DFT results

We ran HSE06-D3(BJ)//r2SCAN+rVV10 on the reaction HfCp(NMe2)3 → Hf(C5H5)(NMe2)2* + NMe2* (HfCp(NMe2)3 = (cyclopentadienyl)tris(dimethylamido)hafnium) on non-crystalline TiO2 with 4.1 surface OH groups per square nanometer (1.46 nm² surface unit cell) (remark: r2SCAN+rVV10 missed its lab check on barriers; a higher saddle may lie on the way; one patch of a glass that a learned potential made) and found that its energy of the transition state with respect to the separated reactants is -1.89 eV.

We ran ωB97X-D3(BJ) on gaseous Ta(SH)2⁺ (singlet, rearranged, cation of: bis(sulfanyl)tantalum) and found that its charge on the Ta atom from Hirshfeld population analysis (HPA) is 0.88 e.